DFT results

InLu3O6 (Pm) / PBE / computed band gap 2.08 eV
AlB$_{3}$N$_{4}$ (Imm2, no. 44), external pressure of 1.5 GPa / GFN1-xTB (tight binding) / computed band gap 0.53 eV
SbTe (P6$_{3}$/mmc, no. 194), starting prototype: wurtzite / PBEsol / computed band gap 0.00 eV
Ti2GaAl (P4/mmm), +0.75% biaxial strain in the (001) plane / r2SCAN / computed band gap 0.00 eV
AlGa$_{5}$P$_{3}$As$_{3}$ (P3m1, no. 156), external pressure of 4.5 GPa / PBE / computed band gap 1.17 eV
LiAgTa$_{2}$O$_{6}$ (R32, no. 155) / HSE06@PBE / computed band gap 3.92 eV
AlBN$_{2}$ (R3m, no. 160), constrained to the SbBN$_{2}$ lattice / LDA / computed band gap 2.69 eV
SnGeS$_{4}$, freestanding sheet, constrained to the SnGeSe$_{4}$ lattice / HSE06 / computed band gap 1.80 eV
PtSn$_{3}$P$_{2}$ (P1, no. 1), (001) biaxial strain, ε = -1.6% / PBEsol / computed band gap 0.00 eV
La$_{3}$Ti$_{2}$AlO$_{9}$ (P4/mmm, no. 123) / HSE06 / computed band gap 0.00 eV
Fe$_{2}$PdNiB$_{2}$ (Fmm2, no. 42), constrained to the Fe$_{2}$CoNiB$_{2}$ lattice / revPBE / computed band gap 0.00 eV
Mg$_{2}$H$_{2}$SnO$_{5}$ (Imm2, no. 44) / PBE+D3(BJ) / computed band gap 2.44 eV